Computed values

| compound | space group | case | method | conduction-band deformation potential [eV] |
|---|---|---|---|---|
| rhombohedral Lu<sub>6</sub>MoO<sub>12</sub> | - | temperature: 900, bands: hse06, carriers: electrons, doping: 19 | strained cells' levels (r2SCAN, without spin-orbit coupling) | 1.1 |
| BaLaCuS<sub>3</sub> | Pnma, No. 62 | - | strained cells' levels (r2SCAN, without spin-orbit coupling) | 2.3 |
| Sb<sub>2</sub>TeS<sub>2</sub> | R3m, No. 160 | - | strained cells' levels (r2SCAN, without spin-orbit coupling) | 4.2 |
| Cu<sub>2</sub>HgSiSeS<sub>3</sub> | Cm, No. 8 | - | strained cells' levels (r2SCAN, without spin-orbit coupling) | 5.3 |
| ε-InSe | P-6m2 | - | strained cells' levels (r2SCAN, without spin-orbit coupling) | 3.9 |
| Ag<sub>2</sub>CdSiTe<sub>4</sub> | I-42m, No. 121 | - | strained cells' levels (r2SCAN, without spin-orbit coupling) | 5.1 |
| Cu<sub>2</sub>InAlSe<sub>2</sub>S<sub>2</sub> | P1, No. 1 | - | strained cells' levels (r2SCAN, without spin-orbit coupling) | 5.3 |
| La₃CuSnSe₇ | P6₃ | - | strained cells' levels (r2SCAN, without spin-orbit coupling) | 1.7 |
| Mg2Cd3TeS4 | Cmc21 | temperature: 900, bands: hse06, carriers: electrons, doping: 19 | strained cells' levels (r2SCAN, without spin-orbit coupling) | 3.5 |
| KInTe<sub>2</sub> | I4/mcm, No. 140 | - | strained cells' levels (r2SCAN, without spin-orbit coupling) | 0.8 |
| BaCuScTe<sub>3</sub> | Cmcm, No. 63 | - | strained cells' levels (r2SCAN, without spin-orbit coupling) | 1.2 |
| ordered Mg<sub>0.75</sub>Zn<sub>0.25</sub>O | Pm-3m, No. 221 | - | strained cells' levels (r2SCAN, without spin-orbit coupling) | 7.3 |
| La<sub>3</sub>CuSiSe<sub>7</sub> | P6<sub>3</sub>, No. 173 | - | strained cells' levels (r2SCAN, without spin-orbit coupling) | 1.6 |
| AlTe | P6<sub>3</sub>/mmc, No. 194 | - | strained cells' levels (r2SCAN, without spin-orbit coupling) | 3.9 |
| ordered Mg<sub>0.2</sub>Zn<sub>0.8</sub>S | I-4, No. 82 | temperature: 600, bands: hse06, carriers: electrons, doping: 19 | strained cells' levels (r2SCAN, without spin-orbit coupling) | 6.1 |
| ScInSe<sub>2</sub> | R-3m, No. 166 | - | strained cells' levels (r2SCAN, without spin-orbit coupling) | 1.5 |